a shorted capacitor of tetragonal (P4mm) PbTiO3 (001) between Pt(001) electrodes, 17 cation planes thick, ending in TiO2, fcc Pt strained to fit the film, abrupt single-domain model, with Al in place of all the outermost cations at its top interface, polarized toward the top interface, reached by spontaneous reversal from the opposite polarity
functional: r2SCAN+rVV10
remark: not checked against measurements; carriers spilled into the film in r2SCAN+rVV10, so barriers and fields reflect a pinned band edge, not the interface
through-thickness electric field in the film (positive along P, negative against it): -2.4 MV/cm

protonolysis reaction AlCl₂F(g) + HCl(g) → AlCl₃(g) + HF(g)
functional: PBE0-D3(BJ)//ωB97X-D3(BJ)
ΔH of reaction at 298 K: 19.1 kJ/mol

ordered Hf<sub>0.5</sub>Zr<sub>0.5</sub>O<sub>2</sub> [Cmmm], Li<sub>Hf</sub> defect
functional: DD-RSH-CAM
remark: this charge state isn't settled
nearest-neighbour distance d<sub>NN</sub> of Li (neighbour: O), charge +1: 1.85 Å
distance of the Li atom from the lattice site, charge +1: 0.66 Å
nearest-neighbour distance d<sub>NN</sub> of Li (neighbour: O), charge 0: 1.86 Å
distance of the Li atom from the lattice site, charge 0: 0.57 Å
nearest-neighbour distance d<sub>NN</sub> of Li (neighbour: O), charge -3: 2.18 Å
distance of the Li atom from the lattice site, charge -3: 0.07 Å

amorphous indium gallium zinc oxide with an atomic ratio of In:Ga:Zn = 5:1:3, O atom (bonded to 1 In, 1 Ga and 1 Zn at 1.82 to 2.17 Å) (the lower in coupling of 2 such), quenched structure 6, no defects
functional: r2SCAN
remark: such values missed their lab check; a learned potential made the glass
¹⁷O QCC (C_Q): 5.42 MHz
electric-field-gradient (EFG) asymmetry η: 0.23

amorphous In-Zn mixed oxide with a molar In-to-Zn ratio of 1:2, Zn atom (bonded to 4 O at 1.93 to 2.00 Å), quenched structure 7, no defects
functional: HSE06 on r2SCAN geometries
remark: such values missed their lab check; a learned potential made the glass
QCC C_Q for Zn-67: 23.9 MHz

F at the Σ3 (111)[1-10] symmetric tilt grain boundary (coherent twin) in fcc Al, substituting for Al, 2.89 solute atoms per nm²
functional: r2SCAN
remark: the solute's site lies off the boundary plane
minimum F-Al distance: 1.94 Å
solute-induced expansion normal to the boundary (relative to the clean boundary): 0.10 Å

initially clean α-Al<sub>2</sub>O<sub>3</sub>(1-102) slab in which 6.6 oxygen atoms per nm² have each been exchanged for 2 Br, 1.22 nm² supercell
functional: r2SCAN+rVV10
remark: a rebuilt layer, which a real surface needn't reach
q_Al from Bader analysis before modification, averaged over surface Al that will bond to 1 added Br: 2.59 e
avg. Bader partial charge, surface Al carrying 1 added Br, after modification: 2.54 e
d<sub>bb</sub>(Al–O), mean over intact back bonds, before modification, surface Al bonded to 1 added Br: 1.916 Å
d<sub>bb</sub>(Al–O), mean over intact back bonds, after modification, surface Al bonded to 1 added Br: 1.770 Å

[Sn(C<sub>6</sub>H<sub>4</sub>O<sub>2</sub>)(OH)<sub>4</sub>]2- (solvent: water), octahedral, singlet, ligand bound by 2 phenolic O; ligand, in any protonation state: catecholate
functional: B3LYP-D4/C-PCM with no outer waters
largest harmonic vibrational wave number ν̃: 3803 cm-1

CNTi<sub>2</sub> [I4<sub>1</sub>/amd], O bound to the C vacancy, O incorporated from H<sub>2</sub>O (releasing H<sub>2</sub>), 6 Ti neighbours, one N_C antisite, including vacancy formation, removed C referred to elemental C
functional: r2SCAN+rVV10 on rescaled r2SCAN geometries
remark: not checked against measurements
solution energy without ZPE correction: -1.28 eV
energy of solution corrected for zero-point vibrations using r2SCAN frequencies: -1.51 eV

SiH2(NHtBu)2 adsorbed on fluorinated bixbyite Y2O3(111), with 3.1 bridging F per nm², molecular adsorbate, areal density 0.52 nm⁻²
functional: r2SCAN+rVV10
remark: not checked against measurements
adsorption energy E<sub>ads</sub> (negative = exothermic): -2.13 eV

a-Ga<sub>2</sub>O<sub>3</sub>, O atom (bonded to 3 Ga; 3.32 Å from the defect) at interstitial H (charge +1; as a hydroxyl; nearest metals Ga at 2.4 Å, Ga at 2.5 Å, Ga at 2.7 Å, Ga at 3.0 Å and Ga at 3.5 Å)
functional: r2SCAN
remark: not checked against measurements; a learned potential made the glass; includes a lasting rearrangement of the glass; without the cell's charged background, about 0.2 eV higher per unit of positive charge; with the core hole its sign may differ
O 1s binding energy shift without final-state effects, relative to the O average in the defect-free film: 0.38 eV
O 1s binding energy shift in the initial-state approximation, relative to the same atom without the defect: -0.07 eV

Zn2SnO4 (P4122) with Ta on 12.5% of the Zn sites (3.1×10²¹ cm⁻³), periodic array of neutral dopants, site beside 6 O, at the undoped r2SCAN lattice, site symmetry 1, no spin-orbit coupling
functional: TASK on r2SCAN geometries
remark: not checked against measurements; its carriers are neither clearly free nor bound; the conduction band edge is ill-defined
energy shift upon doping of the lowest majority-spin level of the split conduction band minimum: -1.644 eV
share of spectral weight held by the lowest level resulting from the splitting of the majority-spin CBM: 38 %
change in energy on doping of the second-lowest component of the split majority-spin conduction band edge: 0.721 eV
percentage spectral weight of the second-lowest split CBM level, majority-spin channel: 48 %